Simulation summary

| crystal | space group | system | method | remark | result |
|---|---|---|---|---|---|
| HfS₂ | I4₁/amd | As_{S}, 1 out of 16 | HSE06 | doubtful: the moment doesn't fit the electron count, so bands are partly filled on this k-mesh | calculated E_gap (HOMO-LUMO) 0.000 eV; net magnetic moment of the simulation cell (spin only) 0.500 μ_B; maximum local spin moment 0.145 μ_B |
| AgH₂SO₅ | P1̄ | - | PBE0 | - | calculated E_gap (HOMO-LUMO) 0.598 eV |
| Ta7NbC4 | P3m1 | N substituting for C (site 4 of 4), 1 in 16 | SOGGA | - | calculated E_gap (HOMO-LUMO) 0.000 eV |
| ZrReS4 | - | neutral Re-on-Zr antisite in a sheet, 36-atom cell | mBEEF | - | calculated E_gap (HOMO-LUMO) 0.000 eV |